Calculated properties

Ta4Mo2RuCo (space group R-3m); PBEsol; formation energy -0.24 eV/atom
RuPdGeSi (space group Pmn2₁); SevenNet-0 (machine-learned potential); formation energy -0.52 eV/atom
W₃HfO₈ (space group P2/m); r2SCAN; formation energy -2.31 eV/atom
Ga₄Al₃N₇ (space group R3m); PBEsol; formation energy -0.99 eV/atom
olivine manganic phosphate; PBE+U; formation energy -2.45 eV/atom
MnHg₂S₃ (space group I4̄m2); PBE (remark: doubtful: it includes the strain energy of another functional's geometry); formation energy -0.54 eV/atom
ordered AlSe₀.₅S₀.₅ (space group P6̄m2); PBEsol+D3 (remark: doubtful: it includes the strain energy of another functional's geometry); formation energy -0.78 eV/atom
NbPbS2 (space group P63/mmc); AM05; formation energy -0.97 eV/atom